Q: What does PBEsol give for a neutral Ti vacancy (site 3 of 3) in Ti5Co4Pd [P4/mmm] (40-atom cell, from the pure elements)?
A: The formation energy is 2.10 eV.